{"formula": "amorphous InGaZnO4 of low density (5.53 g/cm³)", "case": "O atom (bonded to 1 In and 2 Ga; 2.96 Å from the defect) at interstitial H (charge -1; as a hydroxyl; nearest metals In at 2.5 Å, Ga at 2.5 Å, Ga at 2.6 Å, Zn at 2.6 Å and In at 3.1 Å)", "xc": "r²SCAN", "remark": "not checked against measurements; a learned potential made the glass; metals trap two of the electrons, and in HSE06 such forms are almost never as stable as charge +1; includes a lasting rearrangement of the glass; without the cell's charged background, about 0.2 eV higher per unit of positive charge; with the core hole its sign may differ", "initial-state O 1s core-level shift (CLS) from the mean O binding energy in the defect-free film [eV]": 0.13, "ΔE_B(O 1s, initial state) with respect to the same site in the defect-free cell [eV]": 0.38}
{"formula": "amorphous indium gallium oxide with an atomic In:Ga ratio of 1:2", "case": "O atom (bonded to 2 In and 1 Ga; 2.84 Å from the defect) at an O vacancy (charge +2; the missing O was bonded to 2 In and 1 Ga; nearest metals Ga at 2.1 Å, In at 2.4 Å, In at 2.7 Å, Ga at 3.0 Å and Ga at 3.4 Å)", "xc": "r²SCAN", "remark": "not checked against measurements; a learned potential made the glass; without the cell's charged background, about 0.2 eV higher per unit of positive charge; with the core hole its sign may differ", "initial-state O 1s core-level shift (CLS) from the mean O binding energy in the defect-free film [eV]": 0.55, "ΔE_B(O 1s, initial state) with respect to the same site in the defect-free cell [eV]": 0.44}
{"formula": "amorphous indium gallium oxide with an atomic In:Ga ratio of 1:1", "case": "O atom (bonded to 2 In and 1 Ga; 3.65 Å from the defect) at an O vacancy (charge 0; the missing O was bonded to 2 In and 1 Ga; nearest metals In at 1.8 Å, In at 2.3 Å, Ga at 3.0 Å, Ga at 3.1 Å and Ga at 3.3 Å)", "xc": "r²SCAN", "remark": "not checked against measurements; a learned potential made the glass; with the core hole its sign may differ", "initial-state O 1s core-level shift (CLS) from the mean O binding energy in the defect-free film [eV]": -0.76, "ΔE_B(O 1s, initial state) with respect to the same site in the defect-free cell [eV]": -0.10}
{"formula": "amorphous gallium zinc oxide with an atomic Ga:Zn ratio of 1:2", "case": "O atom (bonded to 2 Ga and 1 Zn; 1.95 Å from the defect) at interstitial H (charge -1; as a hydroxyl; nearest metals Zn at 2.5 Å, Zn at 2.7 Å, Zn at 2.8 Å, Ga at 2.9 Å and Ga at 3.0 Å)", "xc": "r²SCAN", "remark": "not checked against measurements; a learned potential made the glass; it may ionize in a larger cell; metals trap two of the electrons, and in HSE06 such forms are almost never as stable as charge +1; without the cell's charged background, about 0.2 eV higher per unit of positive charge; with the core hole its sign may differ", "initial-state O 1s core-level shift (CLS) from the mean O binding energy in the defect-free film [eV]": -0.01, "ΔE_B(O 1s, initial state) with respect to the same site in the defect-free cell [eV]": 0.15}
{"formula": "amorphous In-Ga-Zn-O (In:Ga:Zn = 1:3:2)", "case": "O vacancy holding two H (charge +2)", "xc": "r²SCAN", "remark": "not checked against measurements; a learned potential made the glass; without the cell's charged background, about 0.2 eV higher per unit of positive charge; with the core hole its sign may differ; some sites include a lasting rearrangement of the glass", "initial-state ΔE_B(O 1s) (mean for non-hydroxyl O within 4 Å of the defect, referenced to the same atoms in the defect-free cell, averaged over 6 sites) [eV]": 0.23, "initial-state O 1s BE shift (avg. over non-OH O within 4 Å of the defect vs. same atoms without it, min. of 6 sites) [eV]": 0.11, "initial-state O 1s ⟨E_B(with defect) − E_B(without defect)⟩ over the same non-OH O atoms within 4 Å of the defect (maximum of 6 sites) [eV]": 0.34}
{"formula": "amorphous indium zinc oxide with an atomic In:Zn ratio of 1:3", "case": "O atom (bonded to 2 In and 1 Zn; 3.27 Å from the defect) at interstitial H (charge -1; as a hydroxyl; nearest metals Zn at 2.2 Å, In at 2.4 Å, Zn at 2.5 Å, In at 2.6 Å and Zn at 2.6 Å)", "xc": "r²SCAN", "remark": "not checked against measurements; a learned potential made the glass; it may ionize in a larger cell; metals trap two of the electrons, and in HSE06 such forms are almost never as stable as charge +1; includes a lasting rearrangement of the glass; without the cell's charged background, about 0.2 eV higher per unit of positive charge; with the core hole its sign may differ", "initial-state O 1s core-level shift (CLS) from the mean O binding energy in the defect-free film [eV]": -0.54, "ΔE_B(O 1s, initial state) with respect to the same site in the defect-free cell [eV]": 0.20}
{"formula": "amorphous In-Ga-Zn-O (In:Ga:Zn = 1:1:2)", "case": "O atom (bonded to 1 Ga and 3 Zn; 2.73 Å from the defect) at interstitial H (charge -1; as H on metal; nearest metals Zn at 1.5 Å, In at 2.0 Å, In at 3.3 Å, Zn at 3.6 Å and In at 3.7 Å)", "xc": "r²SCAN", "remark": "not checked against measurements; a learned potential made the glass; usually not the lowest form at this charge; includes a lasting rearrangement of the glass; without the cell's charged background, about 0.2 eV higher per unit of positive charge; with the core hole its sign may differ", "initial-state O 1s core-level shift (CLS) from the mean O binding energy in the defect-free film [eV]": 0.31, "ΔE_B(O 1s, initial state) with respect to the same site in the defect-free cell [eV]": -0.13}
{"formula": "amorphous In-Ga-Zn-O (In:Ga:Zn = 2:1:1)", "case": "O atom (bonded to 3 In; 2.99 Å from the defect) at an O vacancy (charge +2; the missing O was bonded to 4 In; nearest metals In at 2.1 Å, In at 2.2 Å, In at 2.6 Å, In at 2.9 Å and In at 3.5 Å)", "xc": "r²SCAN", "remark": "not checked against measurements; a learned potential made the glass; without the cell's charged background, about 0.2 eV higher per unit of positive charge; with the core hole its sign may differ", "initial-state O 1s core-level shift (CLS) from the mean O binding energy in the defect-free film [eV]": -0.39, "ΔE_B(O 1s, initial state) with respect to the same site in the defect-free cell [eV]": -0.03}
{"formula": "amorphous In-Ga-Zn-O (In:Ga:Zn = 1:1:4)", "case": "O atom (bonded to 1 In and 3 Zn; 3.45 Å from the defect) at interstitial H (charge -1; as a hydroxyl; nearest metals Zn at 2.5 Å, Zn at 2.5 Å, Zn at 2.5 Å, Zn at 2.6 Å and Zn at 3.1 Å)", "xc": "r²SCAN", "remark": "not checked against measurements; a learned potential made the glass; metals trap two of the electrons, and in HSE06 such forms are almost never as stable as charge +1; without the cell's charged background, about 0.2 eV higher per unit of positive charge; with the core hole its sign may differ", "initial-state O 1s core-level shift (CLS) from the mean O binding energy in the defect-free film [eV]": 0.09, "ΔE_B(O 1s, initial state) with respect to the same site in the defect-free cell [eV]": 0.32}
{"formula": "amorphous Ga-Zn oxide (Ga:Zn = 5:1)", "case": "O atom (bonded to 2 Ga and 2 Zn; 3.20 Å from the defect) at an O vacancy holding two H (charge +2; as one H on metal and a hydroxyl; the missing O was bonded to 2 Ga and 2 Zn; nearest metals Ga at 1.8 Å, Zn at 2.2 Å, Ga at 2.3 Å, Zn at 2.5 Å and Ga at 3.2 Å)", "xc": "r²SCAN", "remark": "not checked against measurements; a learned potential made the glass; without the cell's charged background, about 0.2 eV higher per unit of positive charge; with the core hole its sign may differ", "initial-state O 1s core-level shift (CLS) from the mean O binding energy in the defect-free film [eV]": 0.81, "ΔE_B(O 1s, initial state) with respect to the same site in the defect-free cell [eV]": 0.36}
{"formula": "amorphous In-Ga-Zn-O (In:Ga:Zn = 3:1:1)", "case": "O atom (bonded to 1 In, 1 Ga and 2 Zn; 3.08 Å from the defect) at an O vacancy (charge +2; the missing O was bonded to 3 In and 1 Ga; nearest metals Ga at 2.1 Å, In at 2.5 Å, In at 2.5 Å, In at 2.7 Å and In at 3.3 Å)", "xc": "r²SCAN", "remark": "not checked against measurements; a learned potential made the glass; without the cell's charged background, about 0.2 eV higher per unit of positive charge; with the core hole its sign may differ", "initial-state O 1s core-level shift (CLS) from the mean O binding energy in the defect-free film [eV]": 0.18, "ΔE_B(O 1s, initial state) with respect to the same site in the defect-free cell [eV]": 0.19}
{"formula": "amorphous In-Ga-Zn oxide (In:Ga:Zn = 3:1:2)", "case": "O atom (of a hydroxyl; neighbours Ga at 1.89 Å (which has 4 O), In at 2.13 Å (5 O); H at 0.977 Å; 0.98 Å from the defect) at interstitial H (charge -1; as a hydroxyl; nearest metals Ga at 2.4 Å, In at 2.6 Å, In at 2.7 Å, Zn at 3.3 Å and In at 3.6 Å)", "xc": "r²SCAN", "remark": "not checked against measurements; a learned potential made the glass; it may ionize in a larger cell; metals trap two of the electrons, and in HSE06 such forms are almost never as stable as charge +1; without the cell's charged background, about 0.2 eV higher per unit of positive charge; with the core hole its sign may differ", "initial-state O 1s core-level shift (CLS) from the mean O binding energy in the defect-free film [eV]": 1.06, "ΔE_B(O 1s, initial state) with respect to the same site in the defect-free cell [eV]": 0.98}
{"formula": "amorphous In-Ga-Zn-O (In:Ga:Zn = 5:1:6)", "case": "O atom (bonded to 1 In and 3 Zn; 3.79 Å from the defect) at interstitial H (charge -1; as H on metal; nearest metals Zn at 1.6 Å, Zn at 1.7 Å, In at 2.7 Å, In at 3.4 Å and Ga at 3.6 Å)", "xc": "r²SCAN", "remark": "not checked against measurements; a learned potential made the glass; usually not the lowest form at this charge; includes a lasting rearrangement of the glass; without the cell's charged background, about 0.2 eV higher per unit of positive charge; with the core hole its sign may differ", "initial-state O 1s core-level shift (CLS) from the mean O binding energy in the defect-free film [eV]": -0.26, "ΔE_B(O 1s, initial state) with respect to the same site in the defect-free cell [eV]": -0.35}
{"formula": "amorphous indium zinc oxide with an atomic In:Zn ratio of 1:2", "case": "O atom (bonded to 1 In and 3 Zn; 3.47 Å from the defect) at interstitial H (charge +1; as a hydroxyl; nearest metals Zn at 2.4 Å, Zn at 2.6 Å, Zn at 2.6 Å, Zn at 2.6 Å and Zn at 2.7 Å)", "xc": "r²SCAN", "remark": "not checked against measurements; a learned potential made the glass; the structure isn't a minimum in HSE06; without the cell's charged background, about 0.2 eV higher per unit of positive charge; with the core hole its sign may differ", "initial-state O 1s core-level shift (CLS) from the mean O binding energy in the defect-free film [eV]": 0.22, "ΔE_B(O 1s, initial state) with respect to the same site in the defect-free cell [eV]": -0.01}
{"formula": "amorphous gallium zinc oxide with an atomic Ga:Zn ratio of 2:1", "case": "O atom (bonded to 3 Ga; 3.24 Å from the defect) at an O vacancy (charge 0; the missing O was bonded to 2 Ga and 1 Zn; nearest metals Ga at 1.5 Å, Ga at 1.7 Å, Zn at 2.2 Å, Ga at 3.2 Å and Ga at 3.3 Å)", "xc": "r²SCAN", "remark": "not checked against measurements; a learned potential made the glass; with the core hole its sign may differ", "initial-state O 1s core-level shift (CLS) from the mean O binding energy in the defect-free film [eV]": -0.15, "ΔE_B(O 1s, initial state) with respect to the same site in the defect-free cell [eV]": -0.15}
{"formula": "amorphous In-Zn oxide (In:Zn = 2:1)", "case": "O atom (bonded to 2 In and 2 Zn; to 2 In and 1 Zn without the defect; 3.75 Å from the defect) at interstitial H (charge -1; as a hydroxyl; nearest metals Zn at 2.6 Å, In at 2.7 Å, In at 2.8 Å, Zn at 2.9 Å and In at 3.1 Å)", "xc": "r²SCAN", "remark": "not checked against measurements; a learned potential made the glass; it may ionize in a larger cell; metals trap two of the electrons, and in HSE06 such forms are almost never as stable as charge +1; without the cell's charged background, about 0.2 eV higher per unit of positive charge; with the core hole its sign may differ", "initial-state O 1s core-level shift (CLS) from the mean O binding energy in the defect-free film [eV]": -0.35, "ΔE_B(O 1s, initial state) with respect to the same site in the defect-free cell [eV]": 0.10}
{"formula": "amorphous Ga-Zn oxide (Ga:Zn = 1:1)", "case": "O atom (bonded to 1 Ga and 2 Zn; 1.73 Å from the defect) at interstitial H (charge +1; as a hydroxyl; nearest metals Ga at 2.4 Å, Ga at 2.6 Å, Zn at 2.6 Å, Zn at 2.6 Å and Zn at 2.6 Å)", "xc": "r²SCAN", "remark": "not checked against measurements; a learned potential made the glass; includes a lasting rearrangement of the glass; without the cell's charged background, about 0.2 eV higher per unit of positive charge; with the core hole its sign may differ", "initial-state O 1s core-level shift (CLS) from the mean O binding energy in the defect-free film [eV]": 0.22, "ΔE_B(O 1s, initial state) with respect to the same site in the defect-free cell [eV]": 0.54}
{"formula": "amorphous indium gallium oxide with an atomic In:Ga ratio of 2:1", "case": "O atom (neighbours Ga at 1.79 Å (which has 4 O), Ga at 1.80 Å (4 O); 2.17 Å from the defect) at an O vacancy holding one H (charge +1; as H on metal; the missing O was bonded to 2 In and 1 Ga; nearest metals In at 1.9 Å, In at 2.1 Å, Ga at 2.6 Å, Ga at 3.1 Å and Ga at 3.3 Å)", "xc": "r²SCAN", "remark": "not checked against measurements; a learned potential made the glass; without the cell's charged background, about 0.2 eV higher per unit of positive charge; with the core hole its sign may differ", "initial-state O 1s core-level shift (CLS) from the mean O binding energy in the defect-free film [eV]": -0.80, "ΔE_B(O 1s, initial state) with respect to the same site in the defect-free cell [eV]": -0.93}
{"formula": "amorphous indium gallium oxide with an atomic In:Ga ratio of 3:1", "case": "O atom (bonded to 2 In and 1 Ga; 3.70 Å from the defect) at interstitial H (charge +1; as a hydroxyl; nearest metals In at 2.6 Å, In at 2.7 Å, In at 2.8 Å, Ga at 2.9 Å and In at 3.5 Å)", "xc": "r²SCAN", "remark": "not checked against measurements; a learned potential made the glass; without the cell's charged background, about 0.2 eV higher per unit of positive charge; with the core hole its sign may differ", "initial-state O 1s core-level shift (CLS) from the mean O binding energy in the defect-free film [eV]": 0.19, "ΔE_B(O 1s, initial state) with respect to the same site in the defect-free cell [eV]": 0.03}
{"formula": "amorphous In-Ga-Zn-O (In:Ga:Zn = 2:1:2)", "case": "O atom (neighbours In at 2.03 Å (which has 4 O), In at 2.12 Å (5 O), In at 2.25 Å (5 O), In at 2.30 Å (6 O); 1.85 Å from the defect) at an O vacancy (charge +2; the missing O was bonded to 2 In and 1 Zn; nearest metals In at 2.3 Å, In at 2.4 Å, Zn at 2.8 Å, In at 2.8 Å and In at 3.1 Å)", "xc": "r²SCAN", "remark": "not checked against measurements; a learned potential made the glass; without the cell's charged background, about 0.2 eV higher per unit of positive charge; with the core hole its sign may differ", "initial-state O 1s core-level shift (CLS) from the mean O binding energy in the defect-free film [eV]": 0.85, "ΔE_B(O 1s, initial state) with respect to the same site in the defect-free cell [eV]": 0.70}
{"formula": "amorphous In-Ga-Zn oxide (In:Ga:Zn = 1:2:1)", "case": "O atom (bonded to 1 In, 1 Ga and 1 Zn; 3.52 Å from the defect) at interstitial H (charge +1; as a hydroxyl; nearest metals In at 2.7 Å, Ga at 2.9 Å, In at 2.9 Å, Ga at 3.2 Å and Ga at 3.3 Å)", "xc": "r²SCAN", "remark": "not checked against measurements; a learned potential made the glass; includes a lasting rearrangement of the glass; without the cell's charged background, about 0.2 eV higher per unit of positive charge; with the core hole its sign may differ", "initial-state O 1s core-level shift (CLS) from the mean O binding energy in the defect-free film [eV]": -0.06, "ΔE_B(O 1s, initial state) with respect to the same site in the defect-free cell [eV]": -0.06}
{"formula": "amorphous In-Ga-Zn-O (In:Ga:Zn = 5:1:3)", "case": "O atom (bonded to 2 In and 1 Ga; 2.90 Å from the defect) at an O vacancy holding one H (charge +1; as H on metal; the missing O was bonded to 3 In and 1 Zn; nearest metals In at 1.9 Å, In at 2.5 Å, In at 2.5 Å, Zn at 2.6 Å and In at 3.3 Å)", "xc": "r²SCAN", "remark": "not checked against measurements; a learned potential made the glass; includes a lasting rearrangement of the glass; without the cell's charged background, about 0.2 eV higher per unit of positive charge; with the core hole its sign may differ", "initial-state O 1s core-level shift (CLS) from the mean O binding energy in the defect-free film [eV]": -0.03, "ΔE_B(O 1s, initial state) with respect to the same site in the defect-free cell [eV]": 0.08}
{"formula": "amorphous In-Ga oxide (In:Ga = 1:5)", "case": "O atom (bonded to 3 Ga; 3.33 Å from the defect) at interstitial H (charge +1; as a hydroxyl; nearest metals Ga at 2.3 Å, Ga at 2.4 Å, Ga at 2.5 Å, Ga at 2.8 Å and Ga at 3.4 Å)", "xc": "r²SCAN", "remark": "not checked against measurements; a learned potential made the glass; includes a lasting rearrangement of the glass; without the cell's charged background, about 0.2 eV higher per unit of positive charge; with the core hole its sign may differ", "initial-state O 1s core-level shift (CLS) from the mean O binding energy in the defect-free film [eV]": -0.31, "ΔE_B(O 1s, initial state) with respect to the same site in the defect-free cell [eV]": 0.19}
{"formula": "amorphous In-Ga-Zn-O (In:Ga:Zn = 1:3:6)", "case": "O atom (bonded to 1 Ga and 2 Zn; 2.81 Å from the defect) at an O vacancy holding one H (charge +1; as H on metal; the missing O was bonded to 2 Ga and 2 Zn; nearest metals Ga at 1.9 Å, Zn at 2.1 Å, Zn at 2.5 Å, Ga at 3.0 Å and Zn at 3.1 Å)", "xc": "r²SCAN", "remark": "not checked against measurements; a learned potential made the glass; without the cell's charged background, about 0.2 eV higher per unit of positive charge; with the core hole its sign may differ", "initial-state O 1s core-level shift (CLS) from the mean O binding energy in the defect-free film [eV]": 0.08, "ΔE_B(O 1s, initial state) with respect to the same site in the defect-free cell [eV]": 0.02}